Simulation summary

reaction RhCp(CO)2* → RhCp(CO)* + CO* on Rh(211) precovered with 11.2 H per nm², 1.78 nm² of surface per periodic cell | optB88-vdW//rev-vdW-DF2 (remark: the same calculation in rev-vdW-DF2 missed its lab check on clean surfaces' barriers; an adsorbate's ring lies on the surface, and has nearly left its metal) | activation barrier from the adsorbed reactant 0.21 eV
CH3OH on Me-amd-precovered Ru(10-15) (2.4 Me-amd/nm²), 1.69 nm² cell, Me-amd: N,N'-dimethylacetamidinate | r²SCAN+rVV10//rev-vdW-DF2 (remark: the same calculation in rev-vdW-DF2 missed its lab check on clean surfaces) | adsorption energy (negative if bound) -0.84 eV